## Cl/Si(111) with one Cl atop every surface Si atom, recoil ejection of Cl from the surface, kick 25° from the outward normal at a random open azimuth to the Cl atom, which has 1 Cl-Si bond to the surface and is outermost, 1.15 nm² cell at 0 K
r²SCAN molecular dynamics results
remark: this method missed its lab check on differences between elements' cohesive energies
threshold recoil energy: 5.23 eV
ratio of the threshold recoil energy to the frozen-atom removal energy: 1.30

## NH2- and NH-terminated a-Si3N4 (rearranged structure), recoil ejection of H from the surface, outermost H atom with 1 H-N bond to the surface, recoil along the outward surface normal, 1.16 nm² cell, 0 K
r²SCAN molecular dynamics results
remark: not checked against measurements; a learned potential made the glass
threshold recoil energy: 5.58 eV
ratio of the threshold recoil energy to the frozen-atom removal energy: 1.08